Computed values

With LAK on r2SCAN geometries, we obtain for an O atom (bonded to 2 In and 1 Zn at 1.89 to 2.05 Å) (the higher in coupling of 2 such) in amorphous In-Ga-Zn oxide (In:Ga:Zn = 4:2:3) (defect-free, quenched sample 3) (remark: such values missed their lab check; a learned potential made the glass) a NQCC C_Q for ¹⁷O of 5.13 MHz.
With DFT-PBEsol, we obtain for a large single-layer 2D island on the (100) terrace of copper [Fm3̄m] (no reconstruction, equilibrium shape at 0 K from the energies of steps running along [010] and [011]) (remark: the same calculation in r2SCAN+rVV10 missed its lab check) an island aspect ratio (maximum width/minimum width) of 1.36, a total length of steps along [010], normalized to the island perimeter of 6 % and a total length of steps along [011], normalized to the island perimeter of 94 %.
Calculations on the removal of one surface atom as InH(g) on InP (110) surface, bare before adsorption, with 5.4 × 10¹⁴ H atoms/cm² adsorbed (1.47 nm² surface cell) with HSE06//r2SCAN+rVV10 (remark: not checked against measurements; an upper bound) yield an E_rem, lowest value among the sites found, any ligands sourced from the surface of 3.70 eV.
Calculations on SiHMe3 adsorbed on Ru(0001), with a full layer of H in fcc hollows (molecular adsorbate, areal density 0.99 nm⁻²) with r2SCAN+rVV10 yield a total Bader charge summed over the adsorbate atoms, net of nuclear charge of -0.01 e and an adsorbate-induced work-function shift, Δφ of -0.29 eV.